Calculated properties

compound; symmetry; theory; lightness (L*); CIE a*; colour coordinate b*; C* (CIELAB color)
Zr2CoZn3; R-3m; r²SCAN; 78; 2; 6; 6
monoclinic ErMoB3; No. 11; r²SCAN; 75; -2; 4; 5